Simulation summary

Compound; System; Theory; Remark; Cl-Si bond length within the adsorbate [Å]
SiCl4 adsorbed on Si-terminated CoSi2(111) precovered with 3.4 acac per nm²; 1.49 nm² cell, acac: acetylacetonate; rev-vdW-DF2; "the surface itself rearranges; the layer rearranges into a lower form than its reference; the layer has a lower arrangement that the search missed"; 2.04